First-principles data

orthorhombic InVO4 in Cmcm by LAK → calculated VBM–CBM gap 3.7 eV